DFT results

compound; symmetry; system; functional; remark; ω_max(Γ) [cm-1]
Ag3NiPt2; #12; -; DFT (PBEsol); without LO-TO splitting; 211
TaMo3Ni2Co2; Fmm2; -; PET-OMat-S (machine-learned potential); without LO-TO splitting; 253
Co4Fe3Ge2; #164; -; SevenNet-l3i5 (machine-learned potential); without LO-TO splitting; 241
Al4Ga2N3P3; #156; -; PET-MAD-S 1.6 (machine-learned potential); without LO-TO splitting; 785
RbPbI3; R-3c; -; PET-OMat-S (machine-learned potential); without LO-TO splitting; 108
Al2As2GaP; #44; -2% (100) biaxial strain; DFT (PBEsol); without LO-TO splitting; 445
Mg2NaAlSe4; I-42m; -; DFT (r2SCAN); without LO-TO splitting; 361
RbVN2; Fd-3m; -; PET-OMat-S+D3(BJ) (machine-learned potential); without LO-TO splitting; 1065
LiNbPtZn; #216; -; DFT (PBEsol); without LO-TO splitting; 415
AlCd3Pt4; #139; -; SevenNet-0 (machine-learned potential); without LO-TO splitting; 234
Ni2Co3Cu3Al2; Pm; -; MACE-MPA-0 (machine-learned potential); without LO-TO splitting; 458
GeMgO6Te; #149; -; DFT (PBEsol); without LO-TO splitting; 689
W5SiN6; P3m1; -; DFT (PBEsol); without LO-TO splitting; 958
AsO8SbSc2; #65; -; SevenNet-0 (machine-learned potential); without LO-TO splitting; 758
CuIn3Sb3; #42; -; PET-OMat-S (machine-learned potential); "doubtful: it relaxed to a cell whose proportions differ from the given one's by over 8%; without LO-TO splitting"; 104
AsB4P3; #160; -; PET-OMat-S+D3(BJ) (machine-learned potential); without LO-TO splitting; 807
InGa2Al3N6; P3m1; -1.5% biaxial strain in the (0001) plane; DFT (PBEsol); without LO-TO splitting; 840
Cr5Mn; #65; -; PET-OMat-S (machine-learned potential); without LO-TO splitting; 314
S4SnZn3; #221; -; PET-MAD-S 1.6 (machine-learned potential); without LO-TO splitting; 254
Ag4Nb; #87; -; PET-OMat-S (machine-learned potential); without LO-TO splitting; 172
Cu2GeO4Sr; #154; -; MACE-MPA-0+D3(BJ) (machine-learned potential); without LO-TO splitting; 639
ordered Zr0.2Ti0.8Se2; #164; -; rVV10; without LO-TO splitting; 284
Cu12InSn2; #87; -; PET-OMAD-S (machine-learned potential); without LO-TO splitting; 202
O3SiZn; #161; -; hybrid DFT (HSE06); without LO-TO splitting; 852